Computed values

tetragonal RbCdPO4 [I-4]
functional: HSE06
calculated band gap: 4.98 eV

tetragonal YNi2Si2 [I4/mmm], -2% isotropic strain within the (110) plane
functional: PBEsol
remark: without LO-TO splitting
highest phonon wavenumber at q = 0 (without LO–TO splitting): 427 1/cm

orthorhombic AuCu4In3 [Pmm2]
functional: LDA
E_f: 0.14 eV per atom

orthorhombic Sr2CuGa3 [Pmm2]
functional: r2SCAN
E_f: -0.44 eV per atom

Y2In [P63/mmc], +1.2% uniaxial strain along [1-100]
functional: LDA
density of states N(E) averaged over approximately E_F ± 0.2 eV: 1.434 states/eV per atom

cubic HfNb2O7 [Pa-3], P = 6 GPa
functional: PBEsol
remark: without LO-TO splitting
highest phonon wavenumber at q = 0 (without LO–TO splitting): 979 1/cm

tetragonal Sc3PdN [I4/mcm]
functional: SCAN+rVV10
density of states N(E) averaged over approximately E_F ± 0.2 eV: 0.960 states/eV per atom

tetragonal LaGe2NbO8 [I-4]
functional: HSE06
V/N: 11.2 Å^3/atom

HgPbS2 [P-4m2]
functional: LDA
V/N: 28.8 Å^3/atom

trigonal Sc3SbBi2 [P-3m1]
functional: MACE-MPA-0 (machine-learned potential)
bulk modulus B: 62 GPa

cubic Mn3Rh [Pm-3m]
functional: HSE06
calculated band gap: 0.00 eV

tetragonal Ag2LaPtGa [I4mm]
functional: PET-MAD-S 1.6 (machine-learned potential)
remark: without LO-TO splitting
highest phonon wavenumber at q = 0 (without LO–TO splitting): 234 1/cm